First-principles data

compound; symmetry; case; method; density of electronic states g(E) within roughly 0.2 eV on either side of the Fermi level [states/eV per atom]
hexagonal calcium nickel aluminum silicide Ca3NiAl3Si2 (10-10) surface; P-62m; 11.8 Å thick layer; BLYP; 0.616
Ti2WAl; P4/mmm; (110) surface, 9.1 Å film; optB88-vdW; 1.003
Ti8In; I4/mmm; (001) surface, 3.9 Å film; SG4; 1.143
tetragonal niobium vanadium boride NbVB (001) surface; I4/mmm; 19.5 Å thick layer; MGGAC; 0.615
AgSbSe3; C2/m; (100) surface, 20.4 Å film; GGA-PBEsol; 0.525
monoclinic As1 Au1 Te1 (001) surface; C2/m; 19.7 Å thick layer; LDA; 0.247
hexagonal C2 Ga1 Ge1 Sc4 (11-20) surface; P-6m2; 4.9 Å thick layer; HISS; 0.081
orthorhombic YZr2Ga intermetallic; Cmcm; (010) face, 10.3 Å thick layer; r²SCAN; 1.122